Task: estimate the r2SCAN+rVV10 result for the band of the antisymmetric deformation of CH3 bonded to Si (4 modes per cell) at the reacting site after the step O-H* + SiMe3(NMe2) → O-SiMe2(NMe2)* + CH4 on amorphous SiO2 slab bearing 4.1 OH per square nanometer of surface (simulation cell of 1.5 nm²) (remark: such values missed their lab check in r2SCAN+rVV10; one small patch, and a learned potential made the glass; noisy force constants; the product may have lower forms).
Answer: intensity-weighted band centre (harmonic) 1445 cm-1 and harmonic frequency with H replaced by D 1042 cm-1

Task: estimate the LC-ωPBE-D3(BJ)/SMD//B3LYP-D4 result for the conversion of CH3COOH and SiF3(NHSiH3) to SiF3(OC(O)(CH3)) and SiH3(NH2) in aqueous medium (1 M undissociated species in pure water, implicit solvent only) (remark: checked against only a few measurements).
Answer: reaction Gibbs energy Δ_rG at 25 °C 15.4 kJ mol⁻¹

Task: estimate the rev-vdW-DF2 result for the Ru_Ti defect 4.7 Å beneath the Si-terminated (111) surface of C54-TiSi2 (indices refer to a cell with a < b < c) (remark: this method missed its lab check on pure metals; the clean surface is partly reconstructed).
Answer: Ru_Ti defect formation energy with chemical potentials from solid Ru and solid Ti 0.73 eV

Task: estimate the PBEsol + Boltzmann transport with a constant mean free path result for LaPdAs (space group P63/mmc) (r2SCAN structure) (remark: the same calculation in r2SCAN missed its lab check; the mean Hall coefficient's sign depends on the scattering that is assumed; so anisotropic that a polycrystal's value can lie far from the mean).
Answer: ordinary low-field Hall coefficient R_H for B ∥ a at 295 K (negative for electrons) -1.87 ×10⁻¹⁰ m³/C, ordinary weak-field Hall coefficient at 295 K with the field along the c axis (negative for electron-like carriers) -18.8 ×10⁻¹⁰ m³/C and ordinary ⟨R_H⟩ (295 K, B → 0, orientation average) -7.50 ×10⁻¹⁰ m³/C

Q: What does LDA give for polar Pca2₁ HfO2 containing Ca on 6.25% of cation sites together with compensating O-site vacancies on 3.12% of O sites (zero stress, single Hf30Ca2O62 SQS, single domain, axis 1 ∥ long axis, axis 3 ∥ P (fluorite reference)) (remark: not checked against measurements)?
A: The piezoelectric strain constant d33 is -2.2 pm/V, the piezoelectric strain constant d31 is -0.2 pm/V, the piezoelectric strain constant d32 is -2.6 pm/V, the piezoelectric strain constant d15 is -1.1 pm/V, the piezoelectric strain constant d24 is 6.9 pm/V and the piezoelectric strain coefficient d33,f of a laterally clamped film, along c is -3.23 pm/V.

Q: What does RPBE//rev-vdW-DF2 give for the reaction N2H4* + Br* → NH2NH* + HBr* on Mo(111) (remark: not checked against measurements)?
A: The ΔE_rxn (species adsorbed separately) is 1.30 eV.

Task: estimate the LAK on r2SCAN geometries result for an In atom (bonded to 6 O; 3.78 Å from the defect) at interstitial H (charge +1; as a hydroxyl; nearest metals Ga at 2.4 Å, In at 2.6 Å, In at 2.7 Å, In at 2.8 Å and In at 3.1 Å) in amorphous oxide with a metal composition of In:Ga:Zn = 2:1:3 (remark: such values missed their lab check, which had only other elements; a learned potential made the glass).
Answer: ¹¹⁵In quadrupolar coupling constant C_Q -222 MHz

Task: estimate the HSE06 + Boltzmann transport with a constant mean free path result for Pd3Bi (space group Pmma) (r2SCAN structure, axes c < b < a) (remark: not checked against measurements).
Answer: orbital MR (B ⊥ I, Bλ = 100 T nm, three-axis average) 3.0 %, orbital MR (B ⊥ I, Bλ = 1000 T nm, three-axis average) 59 %, three-axis-averaged longitudinal orbital magnetoresistance at Bλ = 100 T·nm 1.7 % and three-axis-averaged longitudinal orbital magnetoresistance at Bλ = 1000 T·nm 23 %

Q: What does r2SCAN give for an Y_Ru center in hcp Ru (space group P6_3/mmc, no. 194) (remark: the same calculation in PBEsol missed its lab check)?
A: The lowest principal elastic dipole moment (positive sign: defect expands the lattice) is 18.7 eV, the intermediate principal elastic dipole component (sign convention: positive = expansive) is 18.7 eV and the elastic dipole tensor, max. principal value (> 0 for expansion) is 26.0 eV.

Q: What does HSE06+D3(BJ)//r2SCAN+rVV10 give for a single W adatom supported on a WSe2 monolayer sheet (remark: the same calculation in r2SCAN+rVV10 missed its lab check on metal adatoms; the adatom is metastable, as it's lower once it enters or rearranges the surface)?
A: The adatom adsorption energy, E_ads = E(slab+atom) − E(slab) − E(atom) is -1.387 eV.

Task: estimate the HSE06 result for a substitutional nitrogen impurity (N_O) in an amorphous oxide of In and Zn in the atomic ratio 5:1 (averaged across sites) (remark: a learned potential made the glass; not checked against measurements, and a related check on crystals missed; the RPA puts such levels lower in energy).
Answer: charge-state transition level (+/−) under the CBM 0.11 eV

Task: estimate the r2SCAN+rVV10 result for Cu(111) with adsorbed Pt(PF3)4 and no other surface species or termination layer (molecular adsorption, coverage 1.14 nm⁻²) (remark: at best metastable, as a reacted form is lower in r2SCAN+rVV10).
Answer: surface deformation energy 0.10 eV, adsorbate deformation energy 3.32 eV, adsorbate-surface interaction energy relative to the deformed fragments -4.30 eV and nonlocal vdW term of the adsorption energy -1.09 eV

Q: What does RPBE on r2SCAN geometries give for the recoil ejection of TiO from the surface of initially bare TiN(100), then modified (N replaced by 2 O: 1.4 per nm²) (kick along the outward normal to the group TiO as a whole, which has 4 Ti-N and 1 Ti-O bonds to the surface and whose Ti lies 1.65 Å below the highest atom, 0.71 nm² cell at 0 K) (remark: not checked against measurements)?
A: The neutral TiO removal energy at frozen geometry is 6.37 eV.

Q: What does HSE06 ΔSCF on r2SCAN+rVV10 geometries give for hydroxylated tetragonal SrTiO3(001), SrO-ended, with 3.3 OH that bridge two Sr and 3.3 lattice OH per nm² (remark: its lab check passed, but had no case like this; the real surface's full reconstruction is left out; the surface is metastable, as it has a lower form; its calibration, in a metal, may not carry over)?
A: The Sr 3d5/2 binding energy (interior line, about 5 Å deep, referenced to the vacuum level, calibrated to one measured line) is 136.19 eV and the Ti 2p3/2 binding energy (interior line, about 5 Å deep, referenced to the vacuum level, calibrated to one measured line) is 460.65 eV.

Q: What does a collision-limit estimate on PBE0-D3(BJ) with Lindemann falloff give for the gas-phase reaction RhCp(CO)2 → Rh(CO)2 + Cp (remark: not checked against measurements)?
A: The log10 of the upper limit to the rate constant in s⁻¹ at 300 °C in 100 Pa of N2 is -12.6.

Q: What does HSE06 on r2SCAN+rVV10 geometries give for wurtzite AlN with Sc on 25% of the cation sites, with the dopants filling adjacent basal planes in turn (stress-free, Al36Sc12N48 cell, uniform polarization reversal through the layered hexagonal structure) (remark: not checked against measurements)?
A: The switching barrier E_b is 146.2 meV per formula unit.

Q: What does LAK give for C40 TaSi2 (space group P6222) (remark: not checked against measurements)?
A: The product of bulk resistivity and electron mean free path for current along a, with constant mean free path is 19.0 ×10⁻¹⁶ Ω m², the ρ₀λ product along c (constant mean free path approximation) is 20.7 ×10⁻¹⁶ Ω m² and the directionally averaged resistivity–mean free path product, constant-λ approximation is 19.6 ×10⁻¹⁶ Ω m².

Task: estimate the r2SCAN+rVV10 result for initially bare NiAl(110), after adsorbing 4.3 F per nm² (0.92 nm² cell) (remark: a rebuilt layer, which a real surface needn't reach; from a provisional projection).
Answer: mean ICOHP per F–Al bond, added F with 2 Al neighbours -4.61 eV and mean F-Al bond order (ICOBI) for added F bonded to 2 Al 0.36

Task: estimate the PBEsol result for charge-compensated Sr-doped tetragonal Hf0.5Zr0.5O2 (P42/nmc) with Sr on 6.25% of cation sites and vacancies on 3.12% of O sites (0% biaxial strain relative to the polar phase's (111) plane, lowest-energy orientation for this phase, one Hf15Zr15Sr2O62 SQS cell) (remark: the same calculation in r2SCAN+rVV10 missed its lab check; the tetragonal cell is distorted, and is tetragonal only on average).
Answer: average low-frequency dielectric constant at constant strain 35.6, clamped out-of-plane static dielectric constant, with the fourfold axis tilted about 55° from the normal 37.6, lowest eigenvalue of the clamped static dielectric tensor 26.2, intermediate principal component of the static permittivity tensor (clamped) 37.8 and largest principal low-frequency dielectric constant, clamped (fixed strain) 43.0

Task: estimate the LDA result for Mg-Si co-doped wurtzite GaN with 16.7% Mg and 16.7% Si on the cation sites ((0001) film, equibiaxial strain 0%, one SQS realization, cell contents Ga32Mg8Si8N48) (remark: not checked against measurements).
Answer: thickness-extensional coupling factor squared, k_t² 2.7 %

Q: What does G₀W₀@r2SCAN + r2SCAN relaxation energies give for Si on F's site in rhombohedral YOF (space group R-3m) (remark: an unsure finite-size correction; the carriers may be the host's own; a charge may not be stable; the host's gap may be too narrow; the carriers probably lie mostly on the host's atoms; not converged with the cell's size; not checked against measurements)?
A: The charge-state transition level (3−/4−) referenced to the VBM is 7.02 eV.

Task: estimate the r2SCAN+rVV10 result for ZrCl4 on C-type (bixbyite) Y2O3(111) after fluorination to 3.1 bridging F per square nanometre (molecular adsorption, coverage 0.52 nm⁻²) (remark: partly dissociated, with a bond stretched by over 18%; at best metastable, as a reacted form is lower in r2SCAN+rVV10).
Answer: shortest Cl-Y bond length between adsorbate and surface 2.78 angstrom, shortest Zr-O bond length between adsorbate and surface 2.05 angstrom and largest Δr(Zr–Cl) upon adsorption 0.473 angstrom

Q: What does rev-vdW-DF2 give for ligand dissociation on Al/Sc-terminated Al3Sc(111) (*Al(N(CH3)2)(Cp) → *Al(Cp) + *N(CH3)2) (remark: this method puts whole depositions too far uphill)?
A: The ΔE_rxn (species adsorbed separately) is 0.28 eV.

Q: What does r2SCAN-D4//ωB97X-D3(BJ) give for the gas-phase reaction Mo(CO)5 + SiH3OH → MoH(OSiH3)(CO)5 (second reactant: a molecular model of a lone silanol, in its smallest model; surface modeled: silica) (remark: not checked against measurements)?
A: The reaction enthalpy ΔH_r (298 K) is 3.9 kJ mol⁻¹.